DFT results

G0W0@r2SCAN, before the exciton predicts that Sr<sub>2</sub>Si<sub>3</sub>O<sub>8</sub> (space group P2<sub>1</sub>/c) has a computed band gap by G0W0, before the exciton of 7.65 eV.
G0W0@r2SCAN, before the exciton gives Ca<sub>7</sub>CdO<sub>8</sub> (space group P4/mmm) a computed band gap by G0W0, before the exciton of 4.16 eV.
G0W0@r2SCAN, before the exciton predicts that TlBaHfTaO<sub>6</sub> (space group F-43m) has a computed band gap by G0W0, before the exciton of 3.54 eV.
G0W0@r2SCAN, before the exciton predicts that Bi<sub>2</sub>MgS<sub>4</sub> (space group Fd-3m) has a computed band gap by G0W0, before the exciton of 2.60 eV.